When Na on In's site in bixbyite In2O3 (space group Ia-3) (charge -1, spin 1/2, on the In site with 6 O at a mean 2.18 Å, about C1 symmetry, nucleus: In with 6 O at 2.13 to 2.25 Å, 2.22 Å from the atom with the most spin) is calculated with HSE06 (remark: this charge is never the stable one; the isotropic part lacks core polarization), the principal ¹¹⁵In hyperfine value (smallest in size) is -68.1 MHz, the principal ¹¹⁵In hyperfine value (middle in size) is -69.9 MHz and the principal ¹¹⁵In hyperfine value (largest in size) is -76.5 MHz.